Calculated properties

## RbNaCdSe2 [I-4m2]
HSE06 results
calculated smallest direct gap: 2.03 eV

## CaSnO2F2 [P21/c]
r2SCAN+rVV10 results
calculated smallest direct gap: 2.67 eV

## Rb2AlS2I [C2/m]
HSEsol results
calculated smallest direct gap: 4.30 eV
crystal density: 3.08 g/cm3
energy relative to competing phases: 31 meV atom⁻¹

## NaGeH3 [Pnma]
HSE06 results
calculated smallest direct gap: 2.95 eV

## Tl2CuBeF6 [Cmcm]
r2SCAN results
calculated smallest direct gap: 1.48 eV

## matlockite-type SrBrF [P4/nmm]
HSE06 results
calculated smallest direct gap: 6.47 eV

## La2ThSnS3 [Cc]
HSE06 results
calculated smallest direct gap: 0.52 eV

## Cu2HfTe3 [C2/m]
PBE results
calculated smallest direct gap: 0.27 eV

## NaCaSb [F-43m]
HSE06 results
calculated smallest direct gap: 2.48 eV

## CsVO3 [Pbcm]
PBE results
calculated smallest direct gap: 3.01 eV

## SrMg3GeN4 [Cm]
HSE06 results
calculated smallest direct gap: 2.45 eV

## Na4HgP2 [R-3m]
HSE06 results
calculated smallest direct gap: 1.82 eV
calculated band gap with SOC: 1.54 eV

## ordered Cs0.5K0.5HgI3 [C2221]
PBE results
calculated smallest direct gap: 2.75 eV

## RbAgHfTe3 [P21/m]
HSE06 results
calculated smallest direct gap: 0.78 eV

## Li2SrSiS4 [I-42m]
HSE06 results
calculated smallest direct gap: 3.76 eV
measured: band gap 3.94 eV (tetragonal)

## Bi2O2(SeO3) [Cmc21]
HSE06 results
calculated smallest direct gap: 4.23 eV